DFT results

Q: What does r²SCAN give for IrNi2Sn4 in C2/m?
A: The C11 is 211 GPa, the C12 is 84.0 GPa, the C13 is 87.3 GPa, the C22 is 183 GPa, the C23 is 103 GPa and the C33 is 178 GPa.

Q: What does r²SCAN give for PbAs2O6 in P-31m?
A: The C11 is 289 GPa, the C12 is 115 GPa, the C13 is 67.4 GPa, the C33 is 158 GPa, the C44 is 45.9 GPa and the C15 is 20.8 GPa.

Q: What does r²SCAN give for MgO6Sr2U in P2_1/c?
A: The C46 is 1.7 GPa.

Q: What does r²SCAN give for Ca2CuGaNi in Imm2?
A: The C11 is 116 GPa, the C12 is 34.2 GPa, the C13 is 56.0 GPa, the C22 is 85.1 GPa, the C23 is 28.4 GPa and the C33 is 94.4 GPa.

Q: What does r²SCAN give for Ir2Ti in C2/m?
A: The C44 is 208 GPa, the C55 is 138 GPa, the C66 is 196 GPa, the C15 is 22.2 GPa, the C25 is 5.6 GPa and the C35 is -43.7 GPa.

Task: estimate the r²SCAN result for CoIn2La6Ru in Fm-3m.
Answer: C11 70.6 GPa, C12 36.4 GPa and C44 20.7 GPa

Task: estimate the r²SCAN result for GeRh4Si3 in Pm.
Answer: C46 -1.1 GPa

Task: estimate the r²SCAN result for AlCu3Ti in Cmcm.
Answer: C11 279 GPa, C12 135 GPa, C13 46.2 GPa, C22 185 GPa, C23 129 GPa and C33 278 GPa

Q: What does r²SCAN give for Mg2PtZr in F-43m?
A: The C11 is 150 GPa, the C12 is 90.4 GPa and the C44 is 84.4 GPa.

Q: What does r²SCAN give for La3Ni8Y in R3m?
A: The C11 is 165 GPa, the C12 is 90.6 GPa, the C13 is 87.3 GPa, the C33 is 166 GPa, the C44 is 32.4 GPa and the C14 is -5.2 GPa.

Task: estimate the r2SCAN+rVV10 result for CsGaS3 in P2_1/c.
Answer: C44 8.9 GPa, C55 5.9 GPa, C66 12.3 GPa, C15 1.9 GPa, C25 1.8 GPa and C35 -6.9 GPa

Q: What does r²SCAN give for Al4Ca3Ga2 in C2/m?
A: The C46 is -7.1 GPa.

Q: What does r²SCAN give for AgZnGaS3 in Cm?
A: The C46 is -8.3 GPa.

Q: What does r²SCAN give for B6Nb2TiV2 in Cmmm?
A: The C44 is 224 GPa, the C55 is 262 GPa and the C66 is 218 GPa.

Task: estimate the r²SCAN result for C2SiV5 in I4/mcm.
Answer: C11 506 GPa, C12 153 GPa, C13 124 GPa, C33 485 GPa, C44 194 GPa and C66 169 GPa

Task: estimate the r²SCAN result for SnTaTi in I4/mmm.
Answer: C11 152 GPa, C12 151 GPa, C13 83.7 GPa, C33 261 GPa, C44 24.6 GPa and C66 125 GPa